DFT results

| crystal | space group | method | result |
|---|---|---|---|
| Y2PtSe | P63/mmc, #194 | r2SCAN | crystal density 7.69 g/cc; formation energy ΔEcp relative to the most competing phases 103 meV per atom; E_coh per atom 5.72 eV atom⁻¹; electronic DOS g(EF) 0.54 per eV per atom |
| Tm2MgGe2 | P4/mbm, #127 | r2SCAN | crystal density 7.90 g/cc; formation energy ΔEcp relative to the most competing phases -24 meV per atom; electronic DOS g(EF) 0.24 per eV per atom |
| CaSe2 | P4/nmm, #129 | r2SCAN | crystal density 4.56 g/cc; E_coh per atom 3.67 eV atom⁻¹; electronic DOS g(EF) 0.673 per eV per atom |
| LaMg4Cu | P-62m, #189 | revTPSS | crystal density 3.62 g/cc; electronic DOS g(EF) 0.71 per eV per atom |
| Sr6GaN5 | P63/mcm, #193 | r2SCAN | crystal density 4.41 g/cc; formation energy ΔEcp relative to the most competing phases -10 meV per atom; E_coh per atom 3.89 eV atom⁻¹ |
| YZnPO | R-3m, #166 | r2SCAN | crystal density 5.09 g/cc; formation energy ΔEcp relative to the most competing phases -39 meV per atom; E_coh per atom 5.04 eV atom⁻¹ |
| V2SnC MAX phase | P63/mmc, #194 | r2SCAN | crystal density 7.12 g/cc; formation energy ΔEcp relative to the most competing phases 36 meV per atom; electronic DOS g(EF) 0.63 per eV per atom |
| PdTeI2 | P-1, #2 | r²SCAN+rVV10 | crystal density 6.47 g/cc; formation energy ΔEcp relative to the most competing phases 6 meV per atom; E_coh per atom 2.74 eV atom⁻¹ |
| CuCoMn4S8 | F-43m, #216 | r2SCAN | crystal density 4.10 g/cc; formation energy ΔEcp relative to the most competing phases 5 meV per atom; E_coh per atom 4.04 eV atom⁻¹; electronic DOS g(EF) 0.31 per eV per atom |
| Nb5S2 | I4/mmm | rev-vdW-DF2 | crystal density 7.38 g/cc; formation energy ΔEcp relative to the most competing phases 45 meV per atom; electronic DOS g(EF) 0.76 per eV per atom |
| CsNiAsO4 | R-3, #148 | r²SCAN+U | crystal density 4.75 g/cc; formation energy ΔEcp relative to the most competing phases -29 meV per atom |
| Sc2CoGe2 | C2/m, #12 | r2SCAN | crystal density 5.75 g/cc; formation energy ΔEcp relative to the most competing phases 12 meV per atom; E_coh per atom 4.87 eV atom⁻¹; electronic DOS g(EF) 0.57 per eV per atom |
| Nd3AlGe3 | Imm2, #44 | r2SCAN | crystal density 6.64 g/cc; formation energy ΔEcp relative to the most competing phases 31 meV per atom; electronic DOS g(EF) 0.43 per eV per atom |
| Dy5Mg2 | I4/mmm, #139 | PBEsol | crystal density 7.36 g/cc; formation energy ΔEcp relative to the most competing phases 28 meV per atom; electronic DOS g(EF) 1.09 per eV per atom |
| Sc4HgS2 | Cmcm, #63 | r2SCAN | crystal density 5.22 g/cc; formation energy ΔEcp relative to the most competing phases 2 meV per atom; E_coh per atom 4.62 eV atom⁻¹; electronic DOS g(EF) 0.63 per eV per atom |
| CaTiTeO6 | P312, #149 | r2SCAN | crystal density 4.48 g/cc; formation energy ΔEcp relative to the most competing phases -26 meV per atom; E_coh per atom 5.34 eV atom⁻¹ |
| NiAs2O4 | P42/mbc, #135 | r²SCAN+U | crystal density 4.70 g/cc; formation energy ΔEcp relative to the most competing phases -39 meV per atom |
| ordered Y2Te0.5S2.5 | C2/m, #12 | r2SCAN | crystal density 3.86 g/cc; formation energy ΔEcp relative to the most competing phases 125 meV per atom; E_coh per atom 5.52 eV atom⁻¹ |
| LaRuSi | P4/nmm | r²SCAN+rVV10 | crystal density 6.98 g/cc; formation energy ΔEcp relative to the most competing phases -29 meV per atom; E_coh per atom 6.08 eV atom⁻¹; electronic DOS g(EF) 0.73 per eV per atom |
| DyMoB4 | Pbam, #55 | r2SCAN | crystal density 7.92 g/cc; formation energy ΔEcp relative to the most competing phases -42 meV per atom |
| ScNiGe | Pnma, #62 | r2SCAN | crystal density 6.34 g/cc; formation energy ΔEcp relative to the most competing phases -59 meV per atom; E_coh per atom 5.04 eV atom⁻¹; electronic DOS g(EF) 0.43 per eV per atom |
| BaSi6ON8 | Imm2 | r2SCAN | crystal density 3.77 g/cc; formation energy ΔEcp relative to the most competing phases -9 meV per atom; E_coh per atom 5.99 eV atom⁻¹ |
| BaCu2O2 | I41/amd | r2SCAN | crystal density 5.98 g/cc; formation energy ΔEcp relative to the most competing phases -4 meV per atom; E_coh per atom 4.60 eV atom⁻¹ |
| YBiO3 | R3c, #161 | r2SCAN | crystal density 7.23 g/cc; formation energy ΔEcp relative to the most competing phases 65 meV per atom; E_coh per atom 5.52 eV atom⁻¹ |